Computed values

Crystal & Space group & Case & Method & Surface energy [J/m2] \\
\hline
CsSrBi & P4/nmm & (100) surface, 11.4 Å film & MACE-MPA-0+D3(BJ) (machine-learned potential) & 0.40 \\
Fe$_{2}$Pt$_{2}$Pd$_{5}$(100) slab & C2/m & slab thickness = 8.2 Å & DFT-PBEsol & 2.19 \\